When W at the Li position (W(Li)) in LiNbO3-type TaLiO3 (atoms exchanged with reservoirs of the pure elements) is calculated with rev-vdW-DF2 with HSE06 band edges (remark: an unsure finite-size correction; not checked against measurements), the formation energy with Fermi level in mid gap is 0.23 eV and the most stable charge with Fermi level in mid gap is 5 e.
We ran rev-vdW-DF2 with HSE06 band edges on C at the Al position (C(Al)) in Al7InN8 (space group Cm) (ordered alloy, 4-fold N-coordinated 4b site, mean host bond length 1.89 Å, pure-element chemical potentials) (remark: not checked against measurements) and found that its formation energy with Fermi level in mid gap is 5.90 eV and its most stable charge with Fermi level in mid gap is 1 e.